DFT results

Formula & Space group & System & Theory & Remark & Result \\
\hline
Al3 Zr1 & I4/mmm & vacancy on the zirconium sublattice paired with hydrogen in an interstitial position, ZrAl3 prototype, tI16 & DFT (PBEsol) & not checked against measurements & formation energy relative to the most stable H site in the extreme Al-rich limit, where a native defect has zero formation energy 0.05 eV; formation energy relative to the most stable H site in the extreme Zr-rich limit, where a native defect has zero formation energy 2.65 eV; ΔE$_f$ relative to the most stable H site (midpoint chemical potentials) 1.35 eV \\
TaSi2 & P6222 & interstitial H next to a vacancy of Ta & DFT (PBEsol) & not checked against measurements & formation energy relative to the most stable H site in the extreme Ta-rich limit, where a native defect has zero formation energy 3.63 eV; formation energy relative to the most stable H site in the extreme Si-rich limit, where a native defect has zero formation energy 0.00 eV; ΔE$_f$ relative to the most stable H site (midpoint chemical potentials) 1.56 eV \\